Simulation summary

Pt4NiAu [P4/mmm], neutral Pt vacancy (next to 4 Au and 8 Pt), 24-atom cell, from the pure elements by PBEsol => defect formation energy 0.86 eV
RhCo₂Al₃ [P4/mmm, No. 123], neutral point defect V_Rh, 24-atom cell, μi = μi(pure element) by r²SCAN (remark: doubtful) => defect formation energy 2.48 eV